DFT results

Calculations on Cs2(N3)Br (P4/mbm) with G₀W₀@r²SCAN yield a computed excess of the least direct gap over the band gap by G0W0, before the exciton of 0.00 eV.